First-principles data

CH₃CHOH adsorbed on Ru(0001) already carrying 9.8 CO adsorbates per square nanometre, surface cell area 1.02 nm² | optB88-vdW//rev-vdW-DF2 (remark: the same calculation in rev-vdW-DF2 missed its lab check on clean surfaces; includes a transfer of charge that depends on the cell, and is probably overstated) | formation energy (against CH4(g), H2O(g) and H2(g)): 1.25 eV
adsorbate-free Rh(111), band of the Rh-C stretch of C bonded to Ni, O and Rh (mixed with the skeletal bend at Ni bonded to three C and three Rh; one mode per cell) at the reacting site after the step Ni(CO)4 → Ni(CO)3* + CO*, cell area 1.0 nm² | GGA-PBEsol (remark: the product may have lower forms) | mean length of the stretching bonds: 1.928 Å
H/Si(110) at a coverage of one H on every top-layer Si atom, etch step (*Si)(*SiH)2Si• + XeF2(g) → (*Si)(*SiH)2SiF + XeF(g) (the dangling bond taking F from XeF2), 1.25 nm² surface cell | HSE06-D3(BJ)//r2SCAN+rVV10 (remark: this method missed its lab check on barriers; a barrierless path may exist; semilocal DFT tends to lower or remove radicals' barriers) | activation barrier (from the adsorbed state): 0.11 eV | transition-state energy (relative to the separated reactants): -0.21 eV
surface reaction WCl₆* + H* ⟶ WCl₅* + HCl* on the W(110) slab | rev-vdW-DF2 (remark: this method missed its lab check; only an estimate, as no saddle converged; further bonds break past the saddle) | activation barrier from the separately adsorbed reactants: 0.51 eV
O-site C with added H close to the a-HfO₂/a-In₃GaZn₂O₈ interface, 6.4 Å deep in a-In₃GaZn₂O₈, measured from interface 2 | TASK (remark: one site in one model; the glass itself may hold the carrier; the passivant doesn't stay bonded at the defect; includes a wider rearrangement of the stack; the same calculation in HSE06 missed its lab check) | transition level above valence band of amorphous In3GaZn2O8 (+7/+5): 1.72 eV
gas-phase dissociative ionization e⁻ + InCp3 → InCp2⁺ (rearranged) + Cp + 2 e⁻ | r2SCAN-D4//ωB97X-D3(BJ) (remark: not checked against measurements) | thermochemical threshold energy at 0 K: 8.28 eV
orthorhombic TiSi₂ (titanium disilicide) (space group #63), suspended 0.95 nm diameter [001]-oriented nanowire, 18-atom Ti₆Si₁₂ repeat unit | PBEsol on rescaled r2SCAN geometries (remark: its moments gain little, and may vanish with more k-points) | density of states at the Fermi level: 0.494 states/(eV atom)
Pca21 Hf₀.₅Zr₀.₅O₂ with Se replacing 1.56% of the anions, zero stress, one Hf₁₆Zr₁₆O₆₃Se SQS supercell, coherent switching, oxygen moving across the cation planes, Pbcm pathway | GGA-PBEsol (remark: the same calculation in r2SCAN+rVV10 missed its lab check; real films switch at far lower fields) | intrinsic coercive field from the path's steepest slope (forward): 14.0 MV/cm | intrinsic coercive field from the path's steepest slope (backward): 14.6 MV/cm
*CH₃NH → *CH₃N + *H over Pt(111) | RPBE//rev-vdW-DF2 (remark: not checked against measurements) | reaction energy (each species adsorbed separately): -0.18 eV
AlN (aluminum nitride), P_{N}, charge +4, atom: P with 2 N at 1.76 to 1.88 Å and 4 Al at 2.16 to 2.57 Å, part of the defect | r2SCAN ΔSCF (remark: such values missed their lab check, which had only other elements; metastable, as the same atoms form a lower defect; an unsure alignment) | core-level P 2p binding-energy shift (relative to P on Al's site at charge +2): -1.94 eV | initial-state part of the P 2p shift (relative to P on Al's site at charge +2): -1.48 eV
reactant complex of the gas-phase abstraction Ti(CH3)2Cp2 + CH3 → Ti(CH2)(CH3)Cp2 + CH4, doublet state | PBE0-D3(BJ)//ωB97X-D3(BJ) (remark: not checked against measurements) | enthalpy at 298 K relative to the separated reactants: -4.6 kJ/mol
tetragonal Bi₂O₂Se (bismuth oxyselenide) (space group #139), mode I cleavage on (001), anti-ThCr2Si2-type structure, cut between atomic planes 1.81 Å apart, with Se outermost on one side and Bi on the other | r2SCAN meta-GGA (remark: on a k-mesh that may miss the band edges) | theoretical band gap (at a rigid opening of 1.05 Å): 0.00 eV | theoretical band gap (at a rigid opening of 1.4 Å): 0.00 eV | theoretical band gap (at a rigid opening of 1.9 Å): 0.00 eV | theoretical band gap (at a rigid opening of 2.6 Å): 0.00 eV | theoretical band gap (at a rigid opening of 3.6 Å): 0.00 eV
polar orthorhombic HfO₂ doped with 3.12% Mg (cation-site basis) with both compensating (1.56%) and uncompensated (1.56%) vacancies on the O sites, zero pressure, one Hf₃₁MgO₆₂ SQS | GGA-PBEsol (remark: not checked against measurements) | lattice constant a: 5.216 Å | lattice constant b: 5.011 Å | lattice constant c: 5.046 Å
amorphous In-Zn oxide (In:Zn = 1:2), O atom (bonded to 2 In and 2 Zn; 3.19 Å from the defect) at an O vacancy holding one H (charge -1; as H on metal; the missing O was bonded to 3 Zn; nearest metals Zn at 1.7 Å, Zn at 1.7 Å, Zn at 2.8 Å, Zn at 3.1 Å and In at 3.1 Å) | r2SCAN meta-GGA (remark: such values missed their lab check; a learned potential made the glass; it may ionize in a larger cell; metals trap two of the electrons, and in HSE06 such forms are almost never as stable as charge +1; includes a lasting rearrangement of the glass) | quadrupole coupling C_Q of ¹⁷O: 2.84 MHz | field-gradient asymmetry η: 0.43
β-Si₃N₄(0001) with a NH₂ coverage of 6.0 nm⁻² and a NH coverage of 6.0 nm⁻², etch step (*N)2TiF2 + HF(g) + H2O(g) → (*N)TiF3 + *NH + H2O(g) (HF breaking the Ti-N back bond, with H2O as the proton's relay; once the site has reacted with 1 HF; Ti in place of the reacting Si atom; the site also has a dative bond to *NH2), 1.50 nm² surface cell | rev-vdW-DF2//r2SCAN+rVV10 (remark: not checked against measurements; other bonds change too) | reaction energy (from the separated reactants to the separated products, at the best site found): -1.52 eV
GaN (gallium(III) nitride), Cd_{Ga}-v_{Ga} complex, μ_tot(q = -2) = 2 μB, μ_tot(q = -3) = 1 μB | HISS + one-dimensional multiphonon theory with HSE06 coupling (remark: the pair isn't bound at some charges; from an extrapolated curve; other routes probably dominate; such values missed their lab check badly, and real capture can be far faster) | direct multiphonon capture cross-section at 300 K (hole capture at charge -3): 4.5e-24 cm²
germanium dangling bond with two Ge neighbors and one O neighbor, near the interface between Ge(001) and HfO₂, 0.4 Å into the Ge from interface 2, the lower (001) face of Ge against HfO2, total charge 0, reaction: Ge-H + H′2 → Ge-H′ + HH′ | r2SCAN+rVV10 (remark: one path at one site in one model; an end point may not be fully relaxed; not checked against measurements) | energy of the final state relative to the neutral passivated site alone and H2 in the gas: 0.44 eV
SrZrO₃-based perovskite alloy with 1 Na on the Sr sublattice and 1 F on the O sublattice per 8 formula units, most favorable arrangement found, cell and ions relaxed, space group Pm, pseudo-cubic axes with a ≤ b ≤ c, monodomain fixed-strain response at 0 K | GGA-PBEsol (remark: not checked against measurements; the cell is polar, so this may be a frozen ferroelectric's response; its force constants are noisier than usual) | polarization induced by 1 MV/cm (along a, in the softer sense): 3.19 μC/cm² | energy density stored at 1 MV/cm (along a, in the softer sense): 1.60 J/cm³
bare monoclinic ZrO2(-111), surface Zr atom (bonded to 6 O, and to Cl of the adsorbate; 0.9 Å below the adsorbate-free surface's top heavy atom; one of 2 alike) beside intact adsorbed SiCl4, coverage 0.75 per nm² | HSE06 ΔSCF on r2SCAN+rVV10 geometries (remark: its lab check passed, but had no case like this; at best metastable, as a reacted form is lower; less sure for a transition metal in a compound) | core-level Zr 3d5/2 binding-energy shift (relative to the substrate's own line): 0.13 eV
BH₃ adsorbed on Br-precovered Mo(321) with 6.3 Br atoms per nm², surface cell area 1.11 nm² | optB88-vdW//rev-vdW-DF2 (remark: the same calculation in rev-vdW-DF2 missed its lab check on clean surfaces) | adsorption energy (negative if bound): -2.05 eV | change in adsorption energy from the clean surface (positive if weaker): 0.59 eV
Si0.5Ge0.5(100)-(2×1), with one Cl on each dimer atom, etch step (*Ge)SiCl3 + *Ge-Cl → *Ge + *Ge + SiCl4(g) (SiCl4 leaving, with a neighbour's Cl; once the site has reacted with 2 Cl2), at the Si that starts bonded to Cl at 2.07, Cl at 2.07, Cl at 2.08, Cl at 2.68 and Ge at 2.55 Å, whose 2.55 Å bond breaks, 1.22 nm² cell | HSE06-D3(BJ)//r2SCAN+rVV10 (remark: includes the strain of a crowded layer; its k-points omit Γ, so the gap may be too wide; one random arrangement of the alloy) | theoretical gap of the thin slab with its surface states (before the step): 1.98 eV | highest occupied level of the slab (before the step, relative to vacuum): -6.77 eV | lowest unoccupied level of the slab (before the step, relative to vacuum): -4.79 eV | theoretical gap of the thin slab with its surface states (at the transition state): 1.48 eV
a-In–Ga–Zn–O with cation ratio In:Ga:Zn = 3:1:1, In atom (neighbours O at 2.16, 2.22, 2.29, 2.30 and 2.36 Å; H at 1.80 Å; nearest metal In at 3.29 Å; 1.8 Å from the defect) at interstitial H (charge -1; as H on metal; nearest metals In at 1.8 Å, In at 2.2 Å, In at 2.8 Å, Ga at 3.6 Å and In at 3.6 Å) | r2SCAN ΔSCF (remark: not checked against measurements; a learned potential made the glass; the structure isn't a minimum in HSE06; usually not the lowest form at this charge; includes a lasting rearrangement of the glass; without the cell's charged background, about 0.2 eV higher per unit of positive charge) | core-level In 3d binding-energy shift (relative to its element's mean in the defect-free film): 0.04 eV
magnesium-doped c-BN (F-43m) (Mg on 6.25% of B sites, 5.3×10²¹ Mg atoms per cm³), periodic neutral impurities, r2SCAN lattice of the undoped host, spin-orbit coupling neglected | LAK on r2SCAN geometries (remark: not checked against measurements) | Fermi level below the valence band edge (undoped host with as many holes in jellium): 0.511 eV
Pd on W's site in amorphous WSi2, mean over sites | r2SCAN meta-GGA (remark: a learned potential made the glass) | Bader charge of Pd: -0.77 e | Bader volume of Pd: 16.9 Å³ | magnetic moment of Pd: 0 μB | distance from Pd to its nearest atom: 2.41 Å
diffusion of the pair of substitutional Cu and a vacancy on Si sites along the (112)[1-10] symmetric tilt grain boundary in C11b MoSi2 | RPBE (remark: not checked against measurements) | migration barrier (along [1-10]): 1.40 eV | migration barrier (along [11-1]): 1.89 eV | migration barrier in the easiest direction minus the bulk's: 0.91 eV | migration barrier in the easiest direction minus the bulk's, plus the segregation energy: -0.98 eV
2H-MoS2 (space group P63/mmc), P on S's site next to Re on Mo's site, 2H polytype, at the measured lattice, charge 0, atom: S with 1 Re at 2.38 Å and 2 Mo at 2.40 to 2.41 Å, 2.4 Å from the defect | r2SCAN ΔSCF (remark: such values missed their lab check, which had only other elements) | core-level S 2p binding-energy shift (relative to the perfect crystal): 0.27 eV | initial-state part of the S 2p shift (relative to the perfect crystal): 0.27 eV | final-state (screening) part of the S 2p shift (relative to the perfect crystal): 0.00 eV
a-In–Ga–Zn–O with cation ratio In:Ga:Zn = 1:3:2, O atom (bonded to 2 Ga and 1 Zn; 2.78 Å from the defect) (the lower in coupling of 2 such) at interstitial H (charge +1; as a hydroxyl; nearest metals Ga at 2.3 Å, Ga at 2.4 Å, Zn at 2.5 Å, Zn at 2.9 Å and Ga at 3.1 Å) | HSE06 on r2SCAN geometries (remark: such values missed their lab check; a learned potential made the glass; includes a lasting rearrangement of the glass) | quadrupole coupling C_Q of ¹⁷O: 5.98 MHz
diamond:Al (Fd-3m host, 1.56% Al occupancy of the C sites, 2.8×10²¹ dopants per cm³), periodic neutral impurities, r2SCAN lattice of the undoped host, spin-orbit coupling neglected | r2SCAN meta-GGA (remark: not checked against measurements; its carriers are neither clearly free nor bound) | shift of the conduction band edge on doping (aligned at the host's cores): 0.079 eV | spectral weight kept by the conduction band edge: 93 % | share of the conduction band edge on Al: 2.2 % | spin splitting of the conduction band edge (minority minus majority): 0.005 eV
interstitial H atom near the interface of a GeO₂ layer on Ge(111), site in a-GeO₂ at 1.5 Å from interface no. 1, coordinated by 1 O in the +1 state and by 1 O in the -1 state | HSE06 hybrid DFT (remark: one site in one model; shallow levels aren't counted; the H stays a proton, with its electrons on the stack's own atoms) | stable charge with the Fermi level at the VBM of Ge: 1 e | stable charge with the Fermi level at the CBM of Ge: -1 e
ZrN(100) slab, initially bare, with Cl surface coverage of 19.1 atoms per square nanometre, removal of one surface atom as ZrCl4(g), 0.84 nm² surface cell | RPBE//r2SCAN+rVV10 (remark: not checked against measurements; a rebuilt layer, which a real surface needn't reach; an upper bound; its electronic state is in doubt; the slab may be too thin) | removal energy (at the easiest site found, with any ligands taken from the surface): 4.19 eV
a-Ga₂O₃, O atom (bonded to 3 Ga; 3.42 Å from the defect) at an O vacancy (charge +2; the missing O was bonded to 3 Ga; nearest metals Ga at 2.3 Å, Ga at 2.3 Å, Ga at 2.5 Å, Ga at 3.1 Å and Ga at 3.1 Å) | LAK on r2SCAN geometries (remark: such values missed their lab check; a learned potential made the glass) | quadrupole coupling C_Q of ¹⁷O: 5.61 MHz
Zn–S oxidation by Br₂(aq) in ZnS modeled as the Zn(OH)(H₂O)₂-SH cluster, microsolvated by 3 additional H2O, c(etchant) = 1 mol/L, oxidation in multiple steps | ωB97M-V/SMD//B3LYP-D4 (remark: this method missed its lab check; includes the metal's uptake of water; the metal may hold too few waters) | electronic energy of the reactant complex relative to the separated reactants: -67.4 kJ/mol | electronic energy of the first transition state relative to the separated reactants (S-Br forms): -59.4 kJ/mol | electronic energy of the first intermediate relative to the separated reactants (with the bond whole and no new group other than water on the metal): -98.7 kJ/mol | electronic energy of the second transition state relative to the separated reactants (Br-Br breaks and 2 H transfers): -95.5 kJ/mol | electronic energy of the second intermediate relative to the separated reactants (with the bond whole and no new group other than water on the metal after the oxidant has split): -231.3 kJ/mol | electronic energy of the third intermediate relative to the separated reactants (with the bond whole and a new group other than water on the metal after the oxidant has split): -256.6 kJ/mol